An O atom (neighbours Ga at 1.85 Å (which has 4 O), Ga at 1.85 Å (3 O), In at 2.14 Å (5 O); 2.66 Å from the defect) at an O vacancy (charge +1; the missing O was bonded to 1 In, 1 Ga and 1 Zn; nearest metals Zn at 1.9 Å, Ga at 2.0 Å, In at 2.6 Å, Ga at 2.6 Å and In at 2.9 Å) in amorphous InGaZnO4 was studied in LAK on r2SCAN geometries (remark: a learned potential made the glass; it may ionize in a larger cell; this form is never the stable one in HSE06), where its s-orbital spin population in the atom's PAW sphere equals 0.006 electrons and its p-orbital spin population in the atom's PAW sphere equals 0.052 electrons.